Computed values

Crystal & Symmetry & Theory & DOS(EF) [per eV per atom] \\
\hline
SrNiCuSi & P-3m1 & r2SCAN & 0.38 \\
AuAlBi & P4/nmm & r2SCAN & 0.35 \\
Ge2Sb2Te5 & Cm & r2SCAN+rVV10 & 0.029 \\
YNiGa3Al & Cmcm & r2SCAN & 0.31 \\
Cu2MgSnSe4 & P-42m & r2SCAN & 0.039 \\
CaNb3Se6 & P63/mcm & r2SCAN & 0.41 \\
Ta3W4Mo2 & P-3m1 & r2SCAN & 0.40 \\
La2Co3ZnGe4 & P-4m2 & r2SCAN & 0.62 \\
Hf2Fe9Al8 & R-3m & r2SCAN & 0.36 \\
Y2ZnAs & Amm2 & r2SCAN & 0.46 \\
Y3Mg3IrCuAl & P-6 & r2SCAN & 0.80 \\
NbIrGa & P-6m2 & r2SCAN & 0.37 \\
V6PtSi & Pm-3 & r2SCAN & 1.41 \\
Sc5GeTe5 & C2/m & r2SCAN+rVV10 & 0.27 \\
CeRu4Sn6 & I-42m & r2SCAN & 0.46 \\
U3Co2Ge7 & Cmmm & r2SCAN & 0.40 \\